{"formula": "amorphous SiO2 with 4.1 OH per nm²", "case": "reaction O-H* + MoCl5 → O-MoCl4* + HCl at a full inhibitor layer of ethanol (bound by EtOH + OH* → C2H5O* + H2O; 3.4 per nm²), less one molecule per cell,, 1.45 nm² cell", "xc": "optB88-vdW//r2SCAN+rVV10", "remark": "not checked against measurements; from a constrained structure, not a true saddle; one patch of a glass that a learned potential made; the slab has a lower form", "transition-state energy (relative to the separated reactants) [eV]": -0.46, "activation barrier (from the adsorbed state) [eV]": 0.70, "shift of the transition-state energy by the inhibitor (inhibited less uninhibited surface, each at its best site) [eV]": 0.16}
{"formula": "InGaZnO₄ (amorphous, low density, 4.75 g/cm³)", "case": "O atom (bonded to 3 Ga; 3.64 Å from the defect) at interstitial H (charge +1; as a hydroxyl; nearest metals Ga at 2.5 Å, Ga at 2.7 Å, In at 2.8 Å, Ga at 3.3 Å and Ga at 3.9 Å)", "xc": "HSE06 on r2SCAN geometries", "remark": "such values missed their lab check; a learned potential made the glass; includes a lasting rearrangement of the glass", "quadrupole coupling C_Q of ¹⁷O [MHz]": 6.00}
{"formula": "Ru(0001) (clean surface)", "case": "reaction C6H13S* → C6H13* + S* at a full inhibitor layer of hexanethiol (bound by HexSH → C6H13S* + ½ H2; 5.7 per nm²), cell footprint 1.57 nm²", "xc": "transition-state theory on r2SCAN+rVV10", "remark": "this method missed its lab check on layers' densities and losses", "Arrhenius activation energy of the forward reaction (250 °C) [eV]": 0.76, "log10 of the prefactor of the forward reaction in s⁻¹ (250 °C)": 13.2, "log10 of the rate constant of the forward reaction in s⁻¹ (250 °C)": 5.9, "log10 of the forward rate per site in s⁻¹, ignoring the reverse reaction (250 °C)": 5.9}
{"formula": "F–Si(100)(2×1) with one Si–F bond per dimer atom", "case": "Al atom (in AlCl2; bonded to 2 Cl, and to 2 F of the surface) of reacted AlCl3 (split into AlCl2F (with F from the slab, on F) and Cl (on Si)), adsorbed at a surface density of 0.85 × 10¹⁴ per cm²", "xc": "PBEsol ΔSCF on r2SCAN+rVV10 geometries", "remark": "not checked against measurements; other products may be lower", "core-level Al 2p3/2 binding-energy shift (relative to Al bonded to 3 Cl in gaseous AlCl3) [eV]": -1.31}
{"formula": "the reaction Mo(EtCp)* + O* → Mo(cyclo[C(CH2CH2)CHCHCHCH])* + OH* on Mo(110)", "xc": "rev-vdW-DF2", "C-H distance in the transition state (breaking bond) [Å]": 1.46, "H-O distance in the transition state (forming bond) [Å]": 1.19, "magnitude of the transition state's imaginary frequency (rigid slab) [cm-1]": 1182, "net Bader charge on the adsorbate in the transition state [e]": -2.09, "zero-point correction to the forward barrier [eV]": -0.13}